hybrid DFT (HSE06) gives the Hf₂NbVN₄(010) surface (Cm, #8) (6.2 Å thin film) a calculated band gap Eg of 0.00 eV.
DFT (PBEsol) gives As on the Hg site in stannite Cu₂HgGeS₄ (1/4 substitution) (remark: doubtful) a total magnetic moment per cell of 0.185 μB and a maximum spin magnetic moment on a single atom of 0.051 μB.
DFT (r2SCAN) predicts that K2AgNiBr6 (R-3) has a ΔEf of -1.19 eV atom⁻¹.
PBEsol+SOC predicts that Ga on the Mg site in ordered Mg₀.₅Zn₀.₅Ag (Fm-3m, #225) (1/8 substitution) has a substitution energy E_sub of 0.51 eV.